Calculated properties

| Formula | Space group | Theory | Result |
|---|---|---|---|
| Ag3 Ni1 Y4 | No. 123 | r²SCAN | heat of formation -0.31 eV per atom |
| Cu1 Ni9 Sc2 | No. 123 | r²SCAN | shortest Ni–Cu distance 2.46 angstrom; dNN(Ni–Ni) 2.46 angstrom; shortest Sc–Ni distance 2.57 angstrom |
| Sr2PdGe2 | C2/m | r²SCAN | 4d-projected local density of states at the Fermi level per eV per strontium atom 0.36; 4d-projected local density of states at the Fermi level per eV per palladium atom 0.26; 4s-projected local density of states at the Fermi level per eV per germanium atom 0.017; 4p-projected local density of states at the Fermi level per eV per germanium atom 0.67 |
| Ag1 Cl8 Cs1 In2 | No. 148 | HSE06 | theoretical Eg 3.88 eV |
| C14H13AuClN3 | P-1 | r2SCAN+rVV10 | Bader partial charge averaged over N sites -1.33 e; Bader partial charge averaged over H sites 0.08 e; Bader partial charge averaged over Au sites 0.22 e; Bader partial charge averaged over C sites 0.24 e; Bader partial charge averaged over Cl sites -0.57 e |
| Sr2TiO3F2 | P4/nmm | r²SCAN | electric field gradient Vzz at Ti 3.26 ×10²¹ V/m²; quadrupole asymmetry parameter for titanium 0.00; absolute value of the nuclear quadrupole coupling constant of titanium 19.4 MHz; position of the highest-frequency peak in the titanium NQR spectrum 4.17 MHz |
| Hf6MoIr5 | Cmmm | r²SCAN | L* value 75; CIE a* -1; colour coordinate b* 2; C* value in CIELAB color space 3 |
| As4 Ba2 Ir3 | No. 69 | r²SCAN | C_abs/V of a small sphere in water (400–700 nm) 7.8 μm²/μm³; C_abs/V of a small sphere in water (700–1350 nm) 2.1 μm²/μm³ |